Simulation summary

H-Si(111) surface with each top Si atom singly terminated, etch step (*Si)3Si(OCH3) + HF(g) → (*Si)2SiF(OCH3) + *SiH (HF breaking the Si-Si back bond), simulation cell of 1.15 nm²; r2SCAN+rVV10 (remark: its k-points omit Γ, so the gap may be too wide); calculated E_gap (thin slab, incl. surface states, before reaction): 1.42 eV; calculated E_gap (thin slab, incl. surface states, TS): 1.44 eV; calculated band gap of the thin slab with adsorbed products, including surface states: 1.49 eV